First-principles data

PBEsol gives SnPbSi2O8 (space group Cmmm) (remark: doubtful) a static permittivity of 16.3.
r2SCAN gives Li2InBS4 (space group No. 82) a static permittivity of 8.0.
PBEsol predicts that LiCu3TiS4 (space group No. 215) has a static permittivity of 8.7.
PBEsol gives Ca2Mg4SSe5 (space group No. 2) a static permittivity of 18.9.
r2SCAN predicts that Na2ZrF6 (space group No. 189) has a static permittivity of 9.6.
PBEsol gives Rb4Pd2As3P (space group No. 6) (remark: doubtful) a static permittivity of 12.5.
PBEsol gives Mg4ZnHgO6 (space group No. 12) a static permittivity of 23.7.
r2SCAN gives polar orthorhombic ZrO2 a static permittivity of 25.8. Experimentally, ZrO2 (phase not stated) has a static permittivity of 24 (approximate, gate dielectric).
PBEsol predicts that LiCu2PSe4 (space group No. 121) (remark: doubtful) has a static permittivity of 12.5.
PBEsol gives Sr4SSe3 (space group Pmmm) a static permittivity of 11.7.
r²SCAN+D3(BJ) gives Sc2YGaN4 (space group No. 160) (constrained to the Sc2InGaN4 lattice) a static permittivity of 39.7.
r2SCAN gives SrCaBi2O6 (space group No. 146) a static permittivity of 21.0.
PBEsol predicts that Sr2SeH2 (space group No. 139) (+6.75% shear deformation between [110] and [001]) has a static permittivity of 13.2.
PBEsol gives Y2S3 (space group No. 164) a static permittivity of 20.5.
r2SCAN gives Nb2O5 (space group C2/m) a static permittivity of 39.3. As measured, Nb2O5 (amorphous) has a static permittivity of 40.
PBEsol gives Ba2CuO2F (space group No. 166) a static permittivity of 12.3.
PBEsol gives sanmartinite (ZnWO4) (-1.2% uniaxial strain parallel to [001]) a static permittivity of 18.6. Experimentally, unstrained ZnWO4 (P2/c) has a static permittivity of 16.6.
r2SCAN predicts that CdSnGeZnO4 (space group Pm) has a static permittivity of 16.6.
PBEsol gives Al4S4TeSe (space group No. 44) a static permittivity of 7.9.
PBEsol gives FrRb2H3 (space group P-3m1) a static permittivity of 9.8.
PBEsol gives Sr2PdO4 (space group No. 65) (remark: doubtful) a static permittivity of 11.8.
PBEsol gives Al3As2Sb (space group P3m1) (remark: doubtful) a static permittivity of 12.5.
r2SCAN gives RbVOBrCl3 (space group No. 1) (remark: doubtful) a static permittivity of 6.5.
r2SCAN predicts that Sr3Al2As4 (space group No. 15) (at p = 1.5 GPa) has a static permittivity of 14.8.